Computed values

formula & space group & system & method & remark & result \\
\hline
GdCuAl & P63/mmc, no. 194 & - & PBEsol & - & density of states within about 0.2 eV of the Fermi level 0.902 states/eV per atom; spin polarisation near the Fermi level 3.44 %; largest spin moment on one atom 6.977 μB \\
gamma′-Ni3Ga & - & - & r2SCAN & - & density of states within about 0.2 eV of the Fermi level 0.571 states/eV per atom; mean Fermi velocity 3.079 10⁵ m/s; spin polarisation near the Fermi level -61.44 %; largest spin moment on one atom 0.382 μB \\
SrMnCoAs2 & I-4m2, no. 119 & +1.6% (001) biaxial strain, out-of-plane dimension fixed & RPBE & doubtful & density of states within about 0.2 eV of the Fermi level 0.725 states/eV per atom; spin polarisation near the Fermi level -26.46 %; largest spin moment on one atom 2.069 μB \\
ScAl2As3 & P-6m2, no. 187 & - & PBE & - & density of states within about 0.2 eV of the Fermi level 0.228 states/eV per atom \\
Ba2TiVO6 & P4/mmm, no. 123 & - & SCAN & - & density of states within about 0.2 eV of the Fermi level 0.188 states/eV per atom; spin polarisation near the Fermi level 99.95 %; largest spin moment on one atom 1.028 μB \\
CaAgGaSb2 & P3m1 & - & LDA & - & density of states within about 0.2 eV of the Fermi level 0.294 states/eV per atom \\
ordered CdSe0.5Te0.5 & Amm2, no. 38 & - & MS2 & - & density of states within about 0.2 eV of the Fermi level 0.152 states/eV per atom; mean Fermi velocity 4.125 10⁵ m/s \\
TiTaCoAl3 & Amm2 & +2.25% biaxial strain in the (010) plane & PBEsol & - & density of states within about 0.2 eV of the Fermi level 0.486 states/eV per atom; energy relative to the unstrained cell 8.605 meV/atom; mean in-plane stress, positive in tension 4.140 GPa \\
B2 AgZn & - & - & r2SCAN & - & density of states within about 0.2 eV of the Fermi level 0.234 states/eV per atom; mean Fermi velocity 14.69 10⁵ m/s \\
CuAl4 & I4/mmm, no. 139 & - & PW91 & - & density of states within about 0.2 eV of the Fermi level 0.344 states/eV per atom \\
TaMoSSe3 & P3m1 & - & PBE+D3(BJ) & - & density of states within about 0.2 eV of the Fermi level 0.441 states/eV per atom \\
Hg2BiBr & R-3m & at 2 GPa & LDA+SOC & - & density of states within about 0.2 eV of the Fermi level 0.522 states/eV per atom; mean Fermi velocity 4.457 10⁵ m/s \\